First-principles data

crystal  symmetry  system  theory  remark  γ_surf [J/m2]
MgScPtAu(110) surface  F-43m, #216  d_slab = 6.9 Å  r2SCAN+SOC  -  1.19
ordered In0.5Ga0.5Sb(110) surface  I-42d, #122  d_slab = 11.2 Å  PBEsol  -  0.51
AgZnGa(11-20) surface  P3m1, #156  d_slab = 4.4 Å  r2SCAN+D3(BJ)-ATM  -  0.97
Rh7In3(100) surface  C2/m, #12  d_slab = 13.7 Å  HSE06  doubtful: it includes the strain energy of another functional's geometry  1.64
Y3Ag3Si2Ge(10-10) surface  P-62m, #189  d_slab = 18.1 Å  MACE-MPA-0 (machine-learned potential)  -  1.43
V2MoCr(110) surface  P4/mmm, #123  d_slab = 6.3 Å  PBEsol  -  3.13
Pd3S2(10-11) surface  R32, #155  d_slab = 13.1 Å  r2SCAN  -  0.61
Tl2ZnF4(001) surface  I4/mmm, #139  d_slab = 13.8 Å  PET-MAD-S 1.6 (machine-learned potential)  -  0.14
La2Ni2Ga(100) surface  P4/mbm, #127  d_slab = 10.8 Å  LDA  doubtful: it includes the strain energy of another functional's geometry  1.38
LaYGeSe  R3m  (11-20) surface, 8.4 Å film  r2SCAN+SOC  doubtful: it includes the strain energy of another functional's geometry  1.16
CaNi2In2  I4/mmm  (100) surface, 8.6 Å film  PBEsol  -  1.03
Nb6Mo(100) surface  C2/m, #12  d_slab = 10.2 Å  PET-OMAD-S (machine-learned potential)  -  2.40
AgP3O8(110) surface  C2/m, #12  d_slab = 8.2 Å  r2SCAN  -  0.14
LaNiGeN(100) surface  P4/nmm, #129  d_slab = 3.8 Å  MACE-MPA-0 (machine-learned potential)  -  0.95
Co2NiCu2(10-11) surface  R-3m, #166  d_slab = 8.5 Å  vdW-DF2  doubtful: it includes the strain energy of another functional's geometry  1.78
W7Ag(010) surface  Cmmm, #65  d_slab = 8.9 Å  PET-OMat-S (machine-learned potential)  -  2.70
CoPt5Cu4(110) surface  P4/mmm, #123  d_slab = 7.7 Å  r2SCAN  -  2.00
Ba3Pt7Ga2(100) surface  C2/m, #12  d_slab = 13.8 Å  rev-vdW-DF2  doubtful: it includes the strain energy of another functional's geometry  1.14
Pd5Ag  P4/mmm  (110) surface, 11.7 Å film  HISS  doubtful: it includes the strain energy of another functional's geometry  1.31
Ag5Al3(100) surface  C2/m, #12  d_slab = 9.2 Å  TM  doubtful: it includes the strain energy of another functional's geometry  1.22
Cu2CdGeS3Se(010) surface  Cm, #8  d_slab = 11.7 Å  PET-OMAD-S (machine-learned potential)  -  0.60
Y2InP(11-20) surface  R-3m, #166  d_slab = 5.8 Å  PBEsol  -  1.27
ZrPtGe(001) surface  Pnma, #62  d_slab = 7.7 Å  HSE06  doubtful: it includes the strain energy of another functional's geometry  2.34
Ni2CuAl4(010) surface  Amm2, #38  d_slab = 6.9 Å  HSE06  doubtful: it includes the strain energy of another functional's geometry  1.95
CsZnAs(010) surface  C2/m, #12  d_slab = 8.3 Å  PET-OMat-S (machine-learned potential)  -  0.29
Sr2Pd2In3(001) surface  C2/m, #12  d_slab = 20.9 Å  rMS-RPBEl  doubtful: it includes the strain energy of another functional's geometry  0.79
ZrCuGa  F-43m  (110) surface, 12.5 Å film  PET-OMAD-S (machine-learned potential)  -  1.91
Mn3Ga4(10-11) surface  R-3m, #166  d_slab = 3.5 Å  PET-OMat-S (machine-learned potential)  -  1.26
Ba2IrO3  Immm  (010) surface, 8.0 Å film  SevenNet-0 (machine-learned potential)  -  0.74
TiV5  Cmmm  (100) surface, 6.4 Å film  r2SCAN  -  2.47
HoCo2Si2(100) surface  I4/mmm, #139  d_slab = 3.8 Å  PET-OMat-S (machine-learned potential)  -  1.94
Zr2S3  C2/m  (010) surface, 10.7 Å film  SevenNet-l3i5 (machine-learned potential)  -  0.49